Simulation summary

protactinium(IV) chloride (space group I41/amd), (112) surface plane, outermost layer Cl, subsurface Cl and Pa
functional: r²SCAN+rVV10
surface energy σ: 0.22 J/m²

Mg2ZrO4 (space group C2/m), (11-1) surface, ending in O over O and Mg
functional: r²SCAN
surface energy σ: 1.04 J/m²